Q: What does r2SCAN meta-GGA give for the (10-10) facet of La3FeAlS7 in P63 (terminated by half a layer of Fe, with S beneath)?
A: The tensile surface stress averaged over directions is -0.3 N/m.

Task: estimate the HSE06 hybrid DFT result for the Si_B defect in BaAl(BO3)F2 in P-62c.
Answer: transition level above valence band (+1/-1) 6.13 eV and transition level below conduction band (+1/-1) 2.17 eV